DFT results

| Compound | Space group | Case | Method | Result | experiment |
|---|---|---|---|---|---|
| La₂GaTe | R3̄m | (112̄0) slab, 8.6 Å thick layer | r²SCAN+SOC | WF 2.5 eV | - |
| Pt₃ZnPbSb | Amm2 | - | r2SCAN meta-GGA | average distance d_avg from Pb to the 6 nearest atoms 2.800 Å | - |
| TbTi2Ga4 | I4/mmm | - | DFT (PBEsol) | lattice parameter along the a axis 6.674 Å; unit cell dimension c 5.381 Å; ρ 7.394 g/cm³; ⟨d_NN⟩ 2.678 Å; shortest interatomic distance d_min 2.626 Å | a = 6.704, c = 5.478 Å (YbMo2Al4 type) |
| MgTiIrAl | F4̄3m | (110) slab, 13.1 Å thick layer | DFT (PBEsol) | computed energy band gap 0.0 eV | - |